Se2SnV (space group P6_3/mmc, #194) / r2SCAN meta-GGA / fastest magnon speed: 64 km/s
CoGaZn (space group Pmmm, #47) / r2SCAN meta-GGA (remark: The state that began with all its spins parallel has lost its moments, and lies 36 meV per spin above this order in r2SCAN, which is far less than parallel spins do in the model. So its spins don't follow the model, and none of these values can be relied on) / fastest magnon speed: 310 km/s
Ba3CoMn2O9 (space group C2/m, #12) / r2SCAN meta-GGA / fastest magnon speed: 18 km/s
Sc4Rh (space group I4/m) / r2SCAN meta-GGA (remark: The state that began with all its spins parallel has lost its moments, and lies 15 meV per spin above this order in r2SCAN, which is far more than parallel spins do in the model. So its spins don't follow the model, and none of these values can be relied on) / fastest magnon speed: 25 km/s